* Ta₁₂Mn₁₂C₅ in F-43m, nonmagnetic calculation: r2SCAN density 13.07 g/cm³, cohesive energy 6.10 eV/atom, states at Fermi level 1.197 per eV per atom
* YGa3O6 in C2/c: r2SCAN net magnetic moment 0.00 μB per atom